{"compound": "gaseous GeMeBr2", "system": "name: dibromo(methyl)germanium", "method": "CCSD(T)//ωB97X-D3(BJ)", "remark": "not checked against measurements", "vertical ionisation energy (VIE) [eV]": 8.47, "adiabatic ionization potential [eV]": 7.46, "EA (vertical) [eV]": 2.19, "EA (adiabatic) [eV]": 3.03, "first VDE of the corresponding monoanion [eV]": 3.63}
{"compound": "gaseous OCH2CF3", "system": "name: 2,2,2-trifluoroethoxyl radical", "method": "ωB97M-V//ωB97X-D3(BJ)", "remark": "not checked against measurements", "vertical ionisation energy (VIE) [eV]": 11.55, "adiabatic ionisation potential (AIP) for forming the rearranged cation [eV]": 7.79, "EA (vertical) [eV]": 2.24, "first VDE of the corresponding monoanion [eV]": 2.65}